First-principles data

transition-state theory with Eckart tunneling on ωB97M-V//ωB97X-D3(BJ) gives the gas-phase ligand exchange AlH(CH3)2 + Si2H6 → AlH2(CH3) + CH3SiH2SiH3 (remark: not checked against measurements) a log10 of the fraction of collisions leading to reaction at 100 °C (high-pressure limit) of -18.6, a log10 of the fraction of collisions leading to reaction at 200 °C (high-pressure limit) of -15.8, a log10 of the fraction of collisions leading to reaction at 300 °C (high-pressure limit) of -14.1 and a log10 of the fraction of collisions leading to reaction at 400 °C (high-pressure limit) of -12.8. transition-state theory on optB88-vdW//r²SCAN+rVV10 predicts that the reaction O-H* + SiMe3(NMe2) → O-SiMe3* + HNMe2 (SiMe3(NMe2) = (dimethylamino)trimethylsilane) on amorphous MoO3, OH coverage 4.1 nm⁻² (native MoOx model) (A = 1.46 nm², P = 10 Pa) (remark: r2SCAN+rVV10 missed its lab check on sticking probabilities; a lower, reacted state exists; from a constrained structure, not a true saddle; one patch of a glass that a learned potential made; with estimated vibrations) has a log10 of the reaction probability at 250 °C of -1.9. transition-state theory with Eckart tunneling on ωB97M-V//ωB97X-D3(BJ) predicts that the gas-phase silylation Rh(hfac)(CO)2 + Si2H6 → Rh(SiH3)(CO)2 + SiH3OC(CF3)(CHC(CF3)(O)) (hfac: hexafluoroacetylacetonate) (remark: not checked against measurements) has a log10 of the fraction of collisions leading to reaction at 100 °C (high-pressure limit) of -16.4, a log10 of the fraction of collisions leading to reaction at 200 °C (high-pressure limit) of -14.1, a log10 of the fraction of collisions leading to reaction at 300 °C (high-pressure limit) of -12.6 and a log10 of the fraction of collisions leading to reaction at 400 °C (high-pressure limit) of -11.6. transition-state theory with Eckart tunneling on ωB97M-V//ωB97X-D3(BJ) gives the ligand-exchange pathway from NbCl5 + SiH2Cl2 to NbHCl4 + SiHCl3 in the gas phase (remark: not checked against measurements) a log10 of the fraction of collisions leading to reaction at 100 °C (high-pressure limit) of -14.7, a log10 of the fraction of collisions leading to reaction at 200 °C (high-pressure limit) of -12.8, a log10 of the fraction of collisions leading to reaction at 300 °C (high-pressure limit) of -11.5 and a log10 of the fraction of collisions leading to reaction at 400 °C (high-pressure limit) of -10.6. transition-state theory with Eckart tunneling on ωB97M-V//ωB97X-D3(BJ) predicts that the gas-phase reaction HN(CH3)2 + Si(NH2)4 → NH3 + Si(NH2)3(N(CH3)2) (second reactant: a molecular model of an amino group; surface modeled: silicon nitride) (remark: not checked against measurements; part of the path wasn't followed, so the barrier may be higher) has a log10 of the fraction of collisions leading to reaction at 100 °C (high-pressure limit) of -20.0, a log10 of the fraction of collisions leading to reaction at 200 °C (high-pressure limit) of -17.1, a log10 of the fraction of collisions leading to reaction at 300 °C (high-pressure limit) of -15.2 and a log10 of the fraction of collisions leading to reaction at 400 °C (high-pressure limit) of -13.8. transition-state theory on rev-vdW-DF2//r²SCAN+rVV10 predicts that the reaction [C8H17S]* + MoCl5 → Cl* + [C8H17S]MoCl4* at a full inhibitor layer of 1-octanethiol (bound by OctSH → C8H17S* + ½ H2; 5.9 per nm²) on clean Mo(110) (A = 1.54 nm², P = 10 Pa) (remark: not checked against measurements; from a constrained structure, not a true saddle; the top may be a constrained point on the way into the layer; with estimated vibrations) has a log10 of the reaction probability at 400 °C of -22.1. transition-state theory on rev-vdW-DF2//r²SCAN+rVV10 predicts that the reaction O-H* + Ru(EtCp)2 → O-Ru(EtCp)* + EtCpH (Ru(EtCp)2 = bis(ethylcyclopentadienyl)ruthenium) at a full inhibitor layer of acetic acid (bound by AcOH + OH* → C2H3O2* + H2O; 3.9 per nm²), less one molecule per cell, on amorphous Ta2O5 with 4.7 OH/nm² (A = 1.27 nm², P = 10 Pa) (remark: not checked against measurements; no saddle was found; one patch of a glass that a learned potential made; the products lie above the transition state; the slab has a lower form; with estimated vibrations) has a log10 of the reaction probability at 250 °C of -13.3. transition-state theory with Eckart tunneling on ωB97M-V//ωB97X-D3(BJ) predicts that the gas-phase oxidative addition Ru(tmm)(CO)2 + HI → RuH(tmm)I(CO)2 (tmm: trimethylenemethane) (remark: this method missed its lab check on rates; in ωB97M-V at 300 °C it's limited by the product's own Gibbs energy, so only an upper bound; a species has a lower, rearranged form; needs a change of spin, so may be far slower; overstated, as the saddle lies below the reactants; may be far slower at low pressure; a species is a high-lying triplet, not what would really form) has a log10 P_rxn (per collision, singlet channel, T = 100 °C, high-pressure limit) of -7.6, a log10 P_rxn (per collision, singlet channel, T = 200 °C, high-pressure limit) of -6.5, a log10 P_rxn (per collision, singlet channel, T = 300 °C, high-pressure limit) of -5.7 and a log10 P_rxn (per collision, singlet channel, T = 400 °C, high-pressure limit) of -5.2. transition-state theory on HSE06-D3(BJ)//r²SCAN+rVV10 predicts that the reaction O-H* + ZrCl4 → O-ZrCl3* + HCl on amorphous HfO2 with 6.7 OH/nm² (A = 1.19 nm², P = 10 Pa) (remark: r2SCAN+rVV10 missed its lab check on sticking probabilities; one patch of a glass that a learned potential made; with estimated vibrations) has a log10 of the reaction probability at 250 °C of 0.0. transition-state theory with Eckart tunneling on ωB97M-V//ωB97X-D3(BJ) gives the gas-phase reaction Al(CH3CH(CH3)O)(CH3)2 + cyclo[OSiH2OSiH2OSiH2OSiH2] → Al(OSiH2OSiH2OSiH2OSiH2OCH(CH3)2)(CH3)2 (second reactant: a molecular model of a siloxane ring of four Si; surface modeled: silica) (remark: not checked against measurements; overstated, as the saddle lies below the reactants) a log10 of the fraction of collisions leading to reaction at 100 °C (high-pressure limit) of 0.0, a log10 of the fraction of collisions leading to reaction at 200 °C (high-pressure limit) of -0.1, a log10 of the fraction of collisions leading to reaction at 300 °C (high-pressure limit) of -0.7 and a log10 of the fraction of collisions leading to reaction at 400 °C (high-pressure limit) of -1.7. transition-state theory on optB88-vdW//r²SCAN+rVV10 predicts that the reaction Ru(PhEt)(Et-chd) → Ru(PhEt)* + Et-chd (Ru(PhEt)(Et-chd) = (1-ethyl-1,4-cyclohexadiene)(ethylbenzene)ruthenium) at a full inhibitor layer of acetic acid (bound by AcOH + NH2* → C2H3O2* + NH3; 4.3 per nm²), less one molecule per cell, on a-Si3N4 with an areal density of 4.3 per nm² for NH2 and 4.3 per nm² for NH (A = 1.16 nm², P = 10 Pa) (remark: not checked against measurements; from a constrained structure, not a true saddle; its edge-sharing tetrahedra may be unusually reactive; one patch of a glass that a learned potential made; the slab has a lower form; with estimated vibrations) has a log10 of the reaction probability at 250 °C of -15.8. transition-state theory with Eckart tunneling on ωB97M-V//ωB97X-D3(BJ) predicts that the gas-phase oxidative addition WCp2 + H2 → WH2Cp2 (remark: this method missed its lab check on rates; spin-contaminated; needs a change of spin, so may be far slower; may be far slower at low pressure; strong spin-orbit coupling is left out) has a log10 P_rxn (per collision, singlet channel, T = 100 °C, high-pressure limit) of -9.1, a log10 P_rxn (per collision, singlet channel, T = 200 °C, high-pressure limit) of -7.8, a log10 P_rxn (per collision, singlet channel, T = 300 °C, high-pressure limit) of -6.8 and a log10 P_rxn (per collision, singlet channel, T = 400 °C, high-pressure limit) of -6.1. transition-state theory with Eckart tunneling on ωB97M-V//ωB97X-D3(BJ) gives the homogeneous gas-phase protolytic reaction between SnCl4 and N2H4 producing Sn(NH2NH)Cl3 and HCl (remark: this method missed its lab check on rates) a log10 of the fraction of collisions leading to reaction at 100 °C (high-pressure limit) of -12.3, a log10 of the fraction of collisions leading to reaction at 200 °C (high-pressure limit) of -10.6, a log10 of the fraction of collisions leading to reaction at 300 °C (high-pressure limit) of -9.6 and a log10 of the fraction of collisions leading to reaction at 400 °C (high-pressure limit) of -8.8. transition-state theory on optB88-vdW//r²SCAN+rVV10 gives the reaction SiH2I2 → SiH2I* + I* on clean Cu(111) (A = 0.88 nm², P = 10 Pa) (remark: r2SCAN+rVV10 missed its lab check on sticking probabilities; an upper limit; no saddle was found) a log10 of the reaction probability at 250 °C of 0.0. transition-state theory on r²SCAN+rVV10 gives the reaction RuO4 → RuO3* + O* at a full inhibitor layer of pyridine (bound by pyridine → C5H4N* + ½ H2; 4.5 per nm²) on TiN (100), bare (A = 1.78 nm², P = 10 Pa) (remark: not checked against measurements; from a constrained structure, not a true saddle; its electronic state is in doubt; with estimated vibrations) a log10 of the reaction probability at 250 °C of 0.0. transition-state theory with Eckart tunneling on ωB97M-V//ωB97X-D3(BJ) gives the gas-phase reaction Hf(CH3O)(MeCp)2(CH3) + cyclo[OSiH2OSiH2] → Hf(OSiH2OSiH2OCH3)(MeCp)2(CH3) (second reactant: a molecular model of a siloxane ring of two Si; surface modeled: silica) (remark: not checked against measurements; in ωB97M-V at 300 °C it's limited by collisions, so only an upper bound; overstated, as the saddle lies below the reactants) a log10 of the fraction of collisions leading to reaction at 100 °C (high-pressure limit) of 0.0, a log10 of the fraction of collisions leading to reaction at 200 °C (high-pressure limit) of 0.0, a log10 of the fraction of collisions leading to reaction at 300 °C (high-pressure limit) of 0.0 and a log10 of the fraction of collisions leading to reaction at 400 °C (high-pressure limit) of -0.2. transition-state theory on r²SCAN+rVV10 predicts that the reaction [C4H9S]* + Ru(EtCp)2 → EtCp* + [C4H9S]Ru(EtCp) (Ru(EtCp)2 = bis(ethylcyclopentadienyl)ruthenium) at a full inhibitor layer of butanethiol (bound by BuSH + OH* → C4H9S* + H2O; 5.6 per nm²) on model native oxide of Cu: Cu2O(100), bridging OH coverage 5.6 per nm² (A = 1.43 nm², P = 10 Pa) (remark: not checked against measurements; a surface atom is drawn up, over an unknown barrier; an inhibitor lifts off the surface, over an unknown barrier; from a constrained structure, not a true saddle; with estimated vibrations) has a log10 of the reaction probability at 250 °C of -59.1. transition-state theory with Eckart tunneling on ωB97M-V//ωB97X-D3(BJ) predicts that the abstraction TaBr5(g) + CH3(g) → TaBr4(g) + CH3Br(g) (remark: not checked against measurements; strong spin-orbit coupling is left out) has a log10 of the fraction of collisions leading to reaction at 100 °C (high-pressure limit) of -7.3, a log10 of the fraction of collisions leading to reaction at 200 °C (high-pressure limit) of -6.5, a log10 of the fraction of collisions leading to reaction at 300 °C (high-pressure limit) of -6.0 and a log10 of the fraction of collisions leading to reaction at 400 °C (high-pressure limit) of -5.6. transition-state theory with Eckart tunneling on ωB97M-V//ωB97X-D3(BJ) gives the silylation channel of the gas-phase NiCl2 + SiH4 reaction leading to Ni(SiH3)Cl + HCl (remark: not checked against measurements) a log10 of the fraction of collisions leading to reaction at 100 °C (high-pressure limit) of -18.1, a log10 of the fraction of collisions leading to reaction at 200 °C (high-pressure limit) of -14.7, a log10 of the fraction of collisions leading to reaction at 300 °C (high-pressure limit) of -12.4 and a log10 of the fraction of collisions leading to reaction at 400 °C (high-pressure limit) of -10.8. transition-state theory with Eckart tunneling on ωB97M-V//ωB97X-D3(BJ) predicts that the gas-phase reaction Mo(cyclo[CH2CHCHCHCHCHCH])(CO)2 + SiH3NHSiH3 → MoH(cyclo[CH2CHCHCHCHCHCH])(N(SiH3)2)(CO)2 (second reactant: a molecular model of an imide bridge; surface modeled: silicon nitride) (remark: not checked against measurements) has a log10 of the fraction of collisions leading to reaction at 100 °C (high-pressure limit) of -7.0, a log10 of the fraction of collisions leading to reaction at 200 °C (high-pressure limit) of -6.9, a log10 of the fraction of collisions leading to reaction at 300 °C (high-pressure limit) of -6.9 and a log10 of the fraction of collisions leading to reaction at 400 °C (high-pressure limit) of -6.8. transition-state theory with Eckart tunneling on ωB97M-V//ωB97X-D3(BJ) predicts that the oxidative addition (OA) of gaseous NH3 to gaseous Ir(acac)(CO) giving gaseous IrH(acac)(NH2)(CO) (acac: acetylacetonate) (remark: this method missed its lab check on rates; in ωB97M-V at 300 °C it's limited by collisions, so only an upper bound; overstated, as the saddle lies below the reactants; may be far slower at low pressure; the pair may be trapped as a complex) has a log10 of the fraction of collisions leading to reaction at 100 °C (high-pressure limit) of 0.0, a log10 of the fraction of collisions leading to reaction at 200 °C (high-pressure limit) of 0.0, a log10 of the fraction of collisions leading to reaction at 300 °C (high-pressure limit) of 0.0 and a log10 of the fraction of collisions leading to reaction at 400 °C (high-pressure limit) of -0.2. transition-state theory with Eckart tunneling on ωB97M-V//ωB97X-D3(BJ) gives the gas-phase ligand exchange B(CH3)3 + Zn(C2H5)2 → B(CH2CH3)(CH3)2 + Zn(C2H5)(CH3) (remark: not checked against measurements) a log10 of the fraction of collisions leading to reaction at 100 °C (high-pressure limit) of -9.6, a log10 of the fraction of collisions leading to reaction at 200 °C (high-pressure limit) of -8.9, a log10 of the fraction of collisions leading to reaction at 300 °C (high-pressure limit) of -8.5 and a log10 of the fraction of collisions leading to reaction at 400 °C (high-pressure limit) of -8.1. transition-state theory with Eckart tunneling on ωB97M-V//ωB97X-D3(BJ) gives the gas-phase silylation InCl3 + SiHCl3 → In(SiCl3)Cl2 + HCl (remark: not checked against measurements) a log10 of the fraction of collisions leading to reaction at 100 °C (high-pressure limit) of -26.3, a log10 of the fraction of collisions leading to reaction at 200 °C (high-pressure limit) of -21.9, a log10 of the fraction of collisions leading to reaction at 300 °C (high-pressure limit) of -19.0 and a log10 of the fraction of collisions leading to reaction at 400 °C (high-pressure limit) of -17.0. transition-state theory with Eckart tunneling on ωB97M-V//ωB97X-D3(BJ) predicts that the gas-phase reaction between Al(CH3)3 and atomic H yielding Al(CH2)(CH3)2 and H2 by abstraction has a log10 of the fraction of collisions leading to reaction at 100 °C (high-pressure limit) of -5.3, a log10 of the fraction of collisions leading to reaction at 200 °C (high-pressure limit) of -4.6, a log10 of the fraction of collisions leading to reaction at 300 °C (high-pressure limit) of -4.1 and a log10 of the fraction of collisions leading to reaction at 400 °C (high-pressure limit) of -3.7.